the gas-phase protolysis MoCl5 + HN(CH3)2 → Mo(N(CH3)2)Cl4 + HCl / ωB97X-D3(BJ) / new Mo–N bond length in the first product 1.84 Å / BO_Mayer(Mo–N) of the new bond in product 1 1.39 / q_Mo (Hirshfeld, product 1) 0.70 e / d(H–Cl) of the new bond in the second product 1.28 Å / Mayer bond order of the new H-Cl bond in the second product 0.99
gaseous Mo(NH3)⁻, sextet, anion of: amminemolybdenum / ωB97X-D3(BJ) (remark: the ion is at best metastable) / Mo–N distance 2.425 Å
the product complex of the gas-phase reaction Mo(N(CH3)2)4 + HOSiH2OSiH2OH → Mo(OSiH2OSiH2OH)(N(CH3)2)3 + HN(CH3)2, singlet; second reactant: a molecular model of a pair of neighbouring silanols; surface modeled: silica / ωB97X-D3(BJ) / molybdenum–nitrogen distance for the bond that the reaction cleaves 2.48 Å / Mo-N Mayer bond order (bond broken by the reaction) 0.25 / hydrogen–oxygen distance for the bond that the reaction cleaves 2.54 Å / H-O Mayer bond order (bond broken by the reaction) 0.00 / separation of the molybdenum and oxygen atoms between which the reaction forms a bond 1.94 Å / Mayer bond order for the molybdenum–oxygen bond established in the course of the reaction 0.69
gas-phase protolysis Mo(N(CH3)2)4 + CH3OH → Mo(N(CH3)2)3(CH3O) + HN(CH3)2 / ωB97X-D3(BJ) / Mo–N bond distance (reacting bond, first reactant) 1.93 Å / Mayer bond order of the reacting Mo-N bond in the first reactant 0.96 / atomic charge of Mo in the first reactant from Hirshfeld population analysis 0.64 e / second reactant's reacting H–O bond length 0.96 Å / Mayer's bond order for the reacting hydrogen-oxygen bond in the second-listed reactant 0.98
gaseous Mo(NtBu)Me⁻, triplet, anion of: (tert-butylimido)(methyl)molybdenum / ωB97X-D3(BJ) / Mo–N distance 1.743 Å / distance from central Mo to ligand C 2.190 Å / ∠C–Mo–N 142 degrees
gas-phase protolysis MoO2Cl2 + (CH3)3CNH2 → MoO2((CH3)3CNH)Cl + HCl / ωB97X-D3(BJ) / new Mo–N bond length in the first product 1.90 Å / BO_Mayer(Mo–N) of the new bond in product 1 1.08 / q_Mo (Hirshfeld, product 1) 0.88 e / d(H–Cl) of the new bond in the second product 1.28 Å / Mayer bond order of the new H-Cl bond in the second product 0.99
gas-phase silylation Mo((CH3)3CN)2(N(CH3)2)2 + Si2H6 → Mo((CH3)3CN)2(N(CH3)2)(SiH3) + SiH3N(CH3)2 / ωB97X-D3(BJ) / Mo–N bond distance (reacting bond, first reactant) 1.96 Å / Mayer bond order of the reacting Mo-N bond in the first reactant 0.81 / atomic charge of Mo in the first reactant from Hirshfeld population analysis 0.76 e / second-reactant Si-Si bond length for the bond that reacts 2.33 Å / Mayer bond order of the reactive silicon–silicon bond in reactant 2 0.95 / Hirshfeld partial charge on Si at the reaction site of the second reactant 0.2 e
gaseous Mo(NtBu)2H, name: bis(tert-butylimido)hydridomolybdenum / ωB97X-D3(BJ) / distance from central Mo to ligand N 1.722 Å / distance from central Mo to ligand H 1.734 Å / ∠H–Mo–N 107 degrees / N–Mo–N angle 114 degrees
gas-phase protolysis MoOCl4 + HN(CH3)2 → MoO(N(CH3)2)Cl3 + HCl / ωB97X-D3(BJ) / new Mo–N bond length in the first product 1.86 Å / BO_Mayer(Mo–N) of the new bond in product 1 1.27 / q_Mo (Hirshfeld, product 1) 0.80 e / d(H–Cl) of the new bond in the second product 1.28 Å / Mayer bond order of the new H-Cl bond in the second product 0.99
the gas-phase protolysis MoCl4 + (CH3)3CNH2 → Mo((CH3)3CNH)Cl3 + HCl / ωB97X-D3(BJ) / new Mo–N bond length in the first product 1.86 Å / BO_Mayer(Mo–N) of the new bond in product 1 1.25 / q_Mo (Hirshfeld, product 1) 0.61 e / d(H–Cl) of the new bond in the second product 1.28 Å / Mayer bond order of the new H-Cl bond in the second product 0.99
gaseous Mo(NtBu)2F2 / PBE0-D3(BJ) / d_Mo-N (central atom-ligand bond) 1.716 Å / d_Mo-F (central atom-ligand bond) 1.873 Å / q(Mo) of the central atom, IAO 1.66 e / net atomic charge of the central molybdenum atom by Bader partitioning 2.50 e
the gas-phase protolysis MoO2Br2 + N2H4 → MoO2(NH2NH)Br + HBr / ωB97X-D3(BJ) / new Mo–N bond length in the first product 1.94 Å / BO_Mayer(Mo–N) of the new bond in product 1 1.23 / q_Mo (Hirshfeld, product 1) 0.84 e / d(H–Br) of the new bond in the second product 1.42 Å / Mayer bond order of the new H-Br bond in the second product 0.99
the gas-phase reaction MoOF4 + Si(NH2)(OSiH3)3 → MoO(NHSi(OSiH3)3)F3 + HF, second reactant: a molecular model of an amino group on oxide; surface modeled: silicon oxynitride / ωB97X-D3(BJ) (remark: the new group bends back onto the metal, which a surface may not allow) / new Mo–N bond length in the first product 1.92 Å / BO_Mayer(Mo–N) of the new bond in product 1 1.11 / q_Mo (Hirshfeld, product 1) 1.01 e
gaseous Mo(NtBu)2(OH)2, name: bis(tert-butylimido)dihydroxomolybdenum / ωB97X-D3(BJ) / distance from central Mo to ligand N 1.718 Å / distance from central Mo to ligand O 1.911 Å / N–Mo–N angle 112 degrees / smallest ∠(N–Mo–O) 107 degrees / θ_max(N–Mo–O) 109 degrees / O–Mo–O angle 114 degrees
MoOCl4 + N2H4 → MoO(NH2NH)Cl3 + HCl (gas-phase protonolysis) / ωB97X-D3(BJ) / new Mo–N bond length in the first product 1.97 Å / BO_Mayer(Mo–N) of the new bond in product 1 1.55 / q_Mo (Hirshfeld, product 1) 0.77 e / d(H–Cl) of the new bond in the second product 1.28 Å / Mayer bond order of the new H-Cl bond in the second product 0.99
gaseous Mo(NMe2)2⁺, quartet, cation of: bis(dimethylamido)molybdenum / ωB97X-D3(BJ) / distance from central Mo to ligand N 1.860 Å / N–Mo–N angle 131 degrees
reactant complex of the gas-phase ligand exchange Mo(N(CH3)2)4 + Al(CH3)2Cl → Mo(N(CH3)2)3Cl + Al(N(CH3)2)(CH3)2, total electron spin 0 / ωB97X-V / molybdenum–nitrogen distance for the bond that the reaction cleaves 2.16 Å / Mo-N Mayer bond order (bond broken by the reaction) 0.55 / aluminum–chlorine distance for the bond that the reaction cleaves 2.23 Å / Al-Cl Mayer bond order (bond broken by the reaction) 0.75 / separation of the molybdenum and chlorine atoms between which the reaction forms a bond 2.82 Å / Mayer bond order for the molybdenum–chlorine bond established in the course of the reaction 0.37
gaseous Mo(NtBu)2F2⁺, doublet, cation of: bis(tert-butylimido)difluoromolybdenum / ωB97X-D3(BJ) / distance from central Mo to ligand N 1.727 Å / distance from central Mo to ligand F 1.836 Å / F–Mo–F angle 118 degrees / ∠F–Mo–N 110 degrees / N–Mo–N angle 98 degrees
gaseous Mo(NtBu)Cl, name: (tert-butylimido)chloromolybdenum / ωB97X-D3(BJ) / Mo–N distance 1.714 Å / Mo–Cl distance 2.326 Å / ∠Cl–Mo–N 150 degrees
gaseous Mo(NtBu)Me⁺, triplet, cation of: (tert-butylimido)(methyl)molybdenum / ωB97X-D3(BJ) / Mo–N distance 1.657 Å / distance from central Mo to ligand C 2.069 Å / ∠C–Mo–N 100 degrees
gas-phase reaction MoCl5 + Si(NH2)4 → Mo(NHSi(NH2)3)Cl4 + HCl, second reactant: a molecular model of an amino group; surface modeled: silicon nitride / ωB97X-V (remark: the new group bends back onto the metal, which a surface may not allow) / new Mo–N bond length in the first product 1.90 Å / BO_Mayer(Mo–N) of the new bond in product 1 1.21 / q_Mo (Hirshfeld, product 1) 0.69 e